Calculated properties

Within r2SCAN meta-GGA, Pb₅SnS₅Se [P3m1] (remark: doubtful) is found to have an electron effective mass m* of 0.16 m_0.